We ran r2SCAN meta-GGA on Zn8Nb3Hf in P3m1, trigonal and found that its plasma frequency is 1.98 eV, its rms Fermi velocity is 2.14 ×10⁵ m/s, its resistivity times mean free path is 29.5 ×10⁻¹⁶ Ω m², its lowest plasma frequency is 1.69 eV, its highest plasma frequency is 2.11 eV and its resistivity times mean free path along best axis is 27.1 ×10⁻¹⁶ Ω m².

When Hf8RhPd3 in P4/mmm is calculated with r2SCAN meta-GGA, the mean Bader basin volume (Hf) is 17.0 Å³, the mean Bader basin volume (Rh) is 22.1 Å³ and the mean Bader basin volume (Pd) is 22.3 Å³.

When ZnRhRuMn in F-43m, cubic is calculated with r2SCAN meta-GGA, the magnetic moment is 0.00 μB per atom.

When RhZr4C2 in Cmcm, orthorhombic is calculated with r2SCAN meta-GGA, the mean interband ε2 from 800 to 2500 nm is 42.

When SrBiC2O6 in C2/c, monoclinic is calculated with r2SCAN meta-GGA, the reflectance (450 nm) is 10 %, the reflectance (550 nm) is 38 %, the reflectance (633 nm) is 39 % and the reflectance (650 nm) is 39 %.

We ran r2SCAN meta-GGA on the 119Sn Mössbauer spectrum of SnPt2Sr5 in I4/mcm, tetragonal and found that its isomer shift against CaSnO3 or SnO2 (Sn) is 1.93 mm/s and its quadrupole splitting (Sn) is 0.01 mm/s.

When Cu2LiAsSe4 in I-42m, tetragonal is calculated with r2SCAN meta-GGA, the field gradient Vzz (Se) is 46.1 ×10²¹ V/m² and the field gradient's asymmetry (Se) is 0.26.

We ran r2SCAN meta-GGA on AlCuBi2S5 in Cmc2_1, orthorhombic and found that its elastic constant (C44) is 21.7 GPa, its elastic constant (C55) is 16.9 GPa and its elastic constant (C66) is 21.0 GPa.